| compound | case | theory | remark | alloy formation energy referenced to the corresponding InS and InTe sheets [meV per atom] |
|---|---|---|---|---|
| ordered InTe0.75S0.25 | 2D slab | DFT-PBEsol | doubtful: it includes the strain energy of another functional's geometry | 7.733 |